DFT results

## Rb2WBr6 (space group No. 225)
r2SCAN results
mass per unit volume: 4.64 g/cm3
energy relative to competing phases: -43 meV/atom
cohesive energy Ec: 3.21 eV per atom

## Sb8Se3 (space group No. 166)
rev-vdW-DF2 results
mass per unit volume: 6.22 g/cm3
energy relative to competing phases: 7 meV/atom
Fermi-level density of states: 0.07 per eV per atom

## CaIn2As2 (space group No. 194)
r²SCAN+rVV10 results
mass per unit volume: 5.27 g/cm3
energy relative to competing phases: -52 meV/atom
cohesive energy Ec: 3.50 eV per atom

## Na3InCl6 (space group No. 163)
r²SCAN+rVV10 results
mass per unit volume: 2.65 g/cm3
energy relative to competing phases: -5 meV/atom
cohesive energy Ec: 3.27 eV per atom